Measurements on unstrained AlAs (cubic, F-43m) find a band gap of 2.16 eV (indirect).
Task: estimate the GLLB-SC result for zinc blende aluminium arsenide (-0.8% biaxial strain in the (110) plane).
Answer: theoretical bandgap energy 2.4 eV